Computed values

r2SCAN meta-GGA predicts that the Cd_{Ca} defect in Ca4GeP in P4/mmm (1 of 16 replaced) has a c lattice constant of 6.966 Å, a mean dopant–neighbour distance over the 4 closest atoms of 3.014 Å and a per-atom volume change ΔV/V0 of -0.530 %. DFT (PBEsol) predicts that TiTaMo2 (001) in Cmcm (thickness t = 9.0 Å) has a WF of 4.6 eV. PBEsol+DMFT gives a (100)-cut slab of Y2RhNiAl (film thickness ~8 Å, plane indexed on the ordered lattice, In replacing the outermost Al atoms) a long-time d-shell moment in the paramagnet (maximum over sites) of 0.064 Bohr magnetons, a max. d-shell μ_inst of 1.178 Bohr magnetons and a ratio of the quasiparticle effective mass to the band mass of 1.074. vdW-DF2 predicts that the Li_{Pd} defect in Co2PdNi2 in R3m (x_Li = 14.3%) has a density of electronic states g(E) within roughly 0.4 eV on either side of the Fermi level of 1.231 states/eV per atom, a spin polarization ratio near the Fermi energy of -61.37 %, a total magnetic moment per cell of 32.7 Bohr magnetons and a largest atomic spin magnetic moment of 1.672 Bohr magnetons. DFT (PBEsol) gives Y6Al2C (111) in Fm-3m (thickness t = 5.5 Å) a WF of 3.6 eV. DFT (PBEsol) predicts that Ti2CoAl3 in P6_3/mmc has a lattice parameter a of 5.067 Å and a c lattice constant of 7.815 Å. r2SCAN meta-GGA gives the v_{Se}^0 defect in Cd3ZnS2Se2 in Amm2 (32-atom cell, chemical potentials of the pure elements) (remark: doubtful: it includes the strain energy of another functional's geometry) a formation energy E_f of 2.8 eV. r2SCAN+SOC predicts that the Ba_{Ca} defect (14-fold site) in Ca2PdAu3In2 in P3m1 (1 of 8 replaced) (remark: doubtful: it includes the strain energy of another functional's geometry) has an energy of substitution of 0.8 eV. r2SCAN meta-GGA predicts that NiAgCu2Al6 (010) in Cm (thickness t = 6.2 Å) (remark: doubtful) has a density of electronic states g(E) within roughly 0.2 eV on either side of the Fermi level of 0.328 states/eV per atom. DFT (PBEsol) gives NbPd3Zn2 in P4/mmm (remark: without LO-TO splitting) a top zone-centre optical mode of 219 cm^-1. HSE06 hybrid DFT predicts that Pd5Sn in C2/m has a density of electronic states g(E) within roughly 0.2 eV on either side of the Fermi level of 0.369 states/eV per atom. r2SCAN meta-GGA predicts that Sc3Cu3SiGe2 in P-62m has a ΔEf of -0.7 eV/atom.